Calculations on Zr on Hf's site in HfO2 in Pca21 (in its lowest form at each charge) with DFT (r2SCAN) (remark: not checked against measurements) yield a relaxation volume (charge 0) of 0.8 Å³, a slope of the formation energy with tensile biaxial strain in the (001) plane (charge 0) of -16 meV/% and a slope of the formation energy with tensile strain under uniaxial stress along [100] (charge 0) of -5 meV/%.